Simulation summary

MgLu2TiO6 [R-3, rhombohedral] by HSE06 => calculated smallest direct gap 5.172 eV
Ni8SnAs2 [P-1, triclinic], (0 0 1) surface plane, 12.0-Å-thick slab by HSE12s (remark: doubtful: it includes the strain energy of another functional's geometry) => surface energy per unit area 1.67 J/m2
Ti5In2Bi [I4/mmm, tetragonal] by r2SCAN => D(E) averaged from about 0.2 eV below to about 0.2 eV above E_F 0.792 states/eV per atom
Nb2Co3Cu [R-3m, rhombohedral], V_Co× defect, 24 atoms/cell by HSE06 (remark: doubtful: the cells may be in different spin or electronic states, so their differences needn't come from the stated change) => D(E) averaged from about 0.4 eV below to about 0.4 eV above E_F 0.540 states/eV per atom, net magnetic moment of the simulation cell (spin only) 26.33 Bohr magnetons
TaPd2 [Immm], (010) surface, 7.7 Å film by r2SCAN => calculated band gap 0.00 eV
hexagonal ditantalum nitride [P-31m, trigonal], Se_N defect (site 2 of 2), 1-in-9 replacement by TM (remark: doubtful: it includes the strain energy of another functional's geometry) => energy of substitution 5.42 eV
Fe3Sn, (10-10)-oriented film, thickness ~9 Å, Ga replacing the outermost Sn atoms by PBEsol => mean nearest-neighbor separation 2.414 angstrom, thickness between the outermost atoms 7.407 angstrom, shortest interatomic distance between a substituted site and the remainder of the film 2.543 angstrom
Zr2NbPd [P4/mmm, tetragonal], (1 1 0) surface plane, 4.7-Å-thick slab by HSE06 (remark: doubtful) => D(E) averaged from about 0.2 eV below to about 0.2 eV above E_F 0.820 states/eV per atom
Cs2PtH4 [P42/mnm], (100) surface, 15.2 Å film by HSE12s => IP 4.96 eV
BaAuSn [P63/mmc] by MACE-MPA-0 (machine-learned potential) => C44 19.65 GPa, Poisson's ratio (Voigt–Reuss–Hill average) 0.287, longitudinal wave speed c_L in a polycrystal 2.684 km s⁻¹, shear sound speed (polycrystalline) 1.468 km s⁻¹, Debye temperature from elastic constants 152.2 K
Bi2O2Te (bismuth oxytelluride) [I4/mmm, tetragonal], Sn_Bi defect, 1-in-10 replacement by PET-MAD-S 1.6 (machine-learned potential) => energy of substitution 0.07 eV
CdHgZnSe3 [P3m1, trigonal], Se_Hg× defect (site 1 of 2), 36-atom cell, μ_i = μ_i(pure element) by MS-B86bl (remark: doubtful: it includes the strain energy of another functional's geometry) => defect formation energy 1.57 eV
MgCu5 [C2/m, monoclinic], (1 0 0) surface plane, 15.5-Å-thick slab by PBEsol => surface energy per unit area 1.83 J/m2
WAl4 [P1], Bi substituting for W (11-fold site), 1 in 6 by PBEsol => energy of substitution 3.21 eV
MoSi2-type Ti2Pd, (1 0 1) surface plane, 14.7-Å-thick slab by r2SCAN => surface energy per unit area 2.21 J/m2
YZrZn2 [Fm-3m, cubic], (1 1 0) surface plane, 7.2-Å-thick slab by r2SCAN => surface energy per unit area 1.36 J/m2
AuCuSn2 [R-3, rhombohedral] by PET-MAD-S 1.6 (machine-learned potential) (remark: without LO-TO splitting) => maximum zone-center phonon frequency (no LO-TO splitting) 209 1/cm
WMoS2Te2, sheet by HSE12s => calculated largest gap near E_F 1.574 eV, calculated gap between the highest occupied and lowest unoccupied levels 1.574 eV
Sc3NiGa2Al3 [P31m, trigonal], Hg_Ga defect, 1-in-6 replacement by AM05 => D(E) averaged from about 0.4 eV below to about 0.4 eV above E_F 0.375 states/eV per atom
Hf2ZrTiGe4O16 [Pmm2, orthorhombic] by r2SCAN => effective mass of electrons 1.03 mₑ
Cs4Re6Se13 [C2/c, monoclinic], Os_Re defect (site 2 of 3), 1-in-12 replacement by LDA (remark: doubtful: it includes the strain energy of another functional's geometry) => energy of substitution 1.34 eV
TiHf2PtSe8 [P2/m, monoclinic] by rev-vdW-DF2 (remark: doubtful: the cell and its end members may not have kept one structure) => excess enthalpy over a mechanical mixture of P2/m TiPt3Se8 and P2/m TiHf3Se8 30.88 meV/atom
Ba3Hf2ZrO9 [P-3m1, trigonal], V_Ba× defect (site 2 of 2), 45-atom cell, μ_i = μ_i(pure element) by LDA (remark: doubtful: it includes the strain energy of another functional's geometry) => defect formation energy 9.31 eV
MnIr2Ni6 [P-1, triclinic], (0 1 0) surface plane, 8.5-Å-thick slab by r2SCAN (remark: not the ground state) => electron work function 4.72 eV
YbAuIn2 [Cmcm, orthorhombic] by r2SCAN (remark: doubtful: two programs disagree under PBEsol) => formation enthalpy -0.63 eV atom⁻¹
Sc4ZrAg5 [P4/mmm, tetragonal], (1 1 0) surface plane, 4.7-Å-thick slab by r2SCAN+D3(BJ)-ATM => surface energy per unit area 1.45 J/m2
TiSn3S8 [P2/m, monoclinic] by r2SCAN+D3(BJ) => formation enthalpy -0.79 eV atom⁻¹
Cd5SSeTe3 [R3m], (11-20) surface, 6.7 Å film by r2SCAN => surface energy per unit area 0.30 J/m2
RbMgAgTe2, (100)-oriented film, ~9 Å thick by LDA+SOC => electron affinity (EA) 3.11 eV
Pd4AuSn [C2/m, monoclinic], (1 0 0) surface plane, 8.4-Å-thick slab by r2SCAN => mean nearest-neighbor separation 2.724 angstrom, extent of the slab's atomic coordinates along the surface normal 6.808 angstrom, minimum interatomic distance 2.698 angstrom
Ti2V2GeSi [P4mm, tetragonal] by r2SCAN => lattice parameter a 3.548 angstrom, cell parameter along the c axis 6.987 angstrom
CaAu2AgAl2 [P-3m1, trigonal], (11-20) surface plane, 8.9-Å-thick slab by SevenNet-0 (machine-learned potential) => surface energy per unit area 0.84 J/m2